Computed values

LaTeCl (Pnma, #62) by r2SCAN+rVV10 -> net magnetization 0.00 μB per atom
CuPb2Bi2 (P4/mnc, #128), without spin polarization by r2SCAN meta-GGA -> formation enthalpy 0.13 eV atom⁻¹